- Ag_3 on H-terminated Si(100)-(2×1), one H per dimer atom, lowest heaped or upright form: r2SCAN+rVV10 smallest Ag-Ag separation within the cluster 2.65 Å, shortest adsorbate–Si(surface) distance 2.62 Å, net Bader charge of the cluster 0.00 e, Hirshfeld-partitioned net spin moment on the supported cluster 0.3 μ_B, binding energy of the cluster to the surface, relative to the free cluster in the same frozen geometry (positive if bound) 2.01 eV
- aqueous cleavage of the Si-Si bond of Si(SiH3)(CH3)(OH)-SiH3 (a cluster model of silicon with carbon) by OH⁻, 3 further explicit waters, etchant at 1 mol/L, associative path: ωB97M-V/SMD//B3LYP-D4 (remark: this method missed its lab check) electronic energy of the exit-channel complex relative to the separated-reactant asymptote -163.1 kJ/mol
- α-quartz SiO2(0001) with 9.7 geminal silanols per nm², after replacing 6.3 OH per nm² by F, removal of one surface atom as SiF4(g), 1.44 nm² cell: HSE06//r2SCAN+rVV10 (remark: not checked against measurements; an upper bound) removal energy of the most easily removed site found, with surface species providing any ligands 2.62 eV
- low-density amorphous structure of InGaZnO4 at 5.53 grams per cubic centimetre, In atom (neighbours O at 2.05, 2.08, 2.11, 2.16 and 2.22 Å; nearest metal Ga at 3.00 Å; 5.55 Å from the defect) at an O vacancy (charge +1; the missing O was bonded to 2 In and 1 Ga; nearest metals In at 2.0 Å, In at 2.2 Å, Ga at 2.8 Å, Zn at 3.8 Å and Zn at 4.0 Å): HSE06 on r2SCAN geometries (remark: not checked against measurements; a learned potential made the glass; this method's Ga and In couplings were 30 to 70% too small in two measured radicals; the isotropic part lacks core polarization; this form is never the stable one in HSE06) A_iso(¹¹⁵In) 23.6 MHz, ¹¹⁵In A-tensor principal value (smallest by absolute value) 22.0 MHz, ¹¹⁵In hyperfine coupling tensor principal component (intermediate in magnitude) 22.3 MHz, strongest principal hyperfine coupling to the indium-115 nucleus 26.5 MHz